1. amorphous InGaZnO4, Zn atom (bonded to 4 O; 2.63 Å from the defect) at interstitial H (charge -1; as H on metal; nearest metals In at 1.9 Å, Ga at 2.0 Å, Zn at 2.6 Å, Ga at 3.1 Å and Zn at 3.4 Å): r2SCAN meta-GGA (remark: such values missed their lab check; a learned potential made the glass; usually not the lowest form at this charge) quadrupole coupling C_Q of ⁶⁷Zn 17.5 MHz, field-gradient asymmetry η 0.79